orthorhombic TiSnSb (space group Fddd)
functional: r²SCAN
remark: with spin-orbit coupling
energy above the convex hull of competing phases: 51 meV per atom

trigonal Cd2MnI6 (space group P-31m)
functional: r2SCAN+U+rVV10
energy above the convex hull of competing phases: 2 meV per atom

monoclinic AgCdInPo3 (space group Cm)
functional: r2SCAN+rVV10
remark: with spin-orbit coupling
energy above the convex hull of competing phases: 62 meV per atom

cubic PaPd2Sn (space group Fm-3m)
functional: r²SCAN
remark: with spin-orbit coupling
energy above the convex hull of competing phases: 42 meV per atom